Calculated properties

Calculations on Ni5Pt2GaSi2 [P4/mbm] with r2SCAN meta-GGA yield a distance between the nearest nickel and silicon atoms of 2.31 Å, a distance between the nearest platinum and silicon atoms of 2.38 Å and a distance between the nearest nickel and gallium atoms of 2.51 Å. With r2SCAN meta-GGA, we obtain for Mg2VNi9 [P4/mmm] a Fermi-level density of states of 0.52 per eV per atom. With r2SCAN meta-GGA, we obtain for MnAu2 [I4/mmm] a 3d-projected electron count per Mn site in the occupied bands of 5.5, an occupied Mn 3d band center relative to the Fermi level of -3.18 eV, a 5d-projected electron count per Au site in the occupied bands of 9.7 and an occupied Au 5d band center relative to the Fermi level of -4.71 eV. With r2SCAN+rVV10, we obtain for AgCu2TeSe4 [I-42m] a formation energy of -0.04 eV per atom. Calculations on SrTe2F11 [Ibam] with r2SCAN shifted to the HSE06 gap yield a refractive index in the long-wavelength limit of 1.80, an ε_inf of 3.23, a 589 nm refractive index of 3.28, a birefringence in the long-wavelength limit of 0.480, a birefringence at a wavelength of 589 nm of 3.122 and a photon energy at which the direct absorption coefficient reaches 1 μm⁻¹ of 1.42 eV. Calculations on MnCoGa2 [P4/mmm] with r2SCAN meta-GGA yield an optical reflectivity R at 450 nm of 46 %, an optical reflectivity R at 550 nm of 45 %, an optical reflectivity R at 633 nm of 47 % and an optical reflectivity R at 650 nm of 47 %. Calculations on AgGeO(AsO4) [C2/c] with r2SCAN meta-GGA yield an incompressibility of 133 GPa. Calculations on KVO(AsO4) [Pna21] with r2SCAN+U yield an E_above_hull of 0.0 meV atom⁻¹ and a volumetric mass density of 3.56 g/cc.